Calculated properties

orthorhombic GaScSr2O5, N replacing O (N_O), 4b site (0.25, 0.66, 0.34), under growth conditions most favorable to the defect by r2SCAN with HSE06 band edges => E_form (EF at midgap) 1.45 eV
AlGaCu2Se2S2 in C2, interstitial H (H_i), growth conditions giving the lowest defect formation energy by r2SCAN with HSE06 band edges => E_form (EF at midgap) 2.00 eV
α-Bi2O5Se in Aem2, Zr replacing Bi (Zr_Bi), 8d site (0.11, 0.09, 0.47), growth conditions most favorable to the defect by r2SCAN+rVV10 with HSE06 band edges (remark: further charges may be stable) => E_form (EF at midgap) 0.76 eV
Ga4BaO7 in Pmn21, K replacing Ba (K_Ba), growth conditions giving the lowest defect formation energy by r2SCAN with HSE06 band edges (remark: further charges may be stable) => E_form (EF at midgap) 0.91 eV